compound & space group & system & theory & formation energy with Fermi level in mid gap [eV] \\
\hline
monoclinic CdAg₂SiSe₂S₂ & C2 & V_Cd, under the most favorable growth conditions for the defect & r²SCAN with HSE06 band edges & 0.81 \\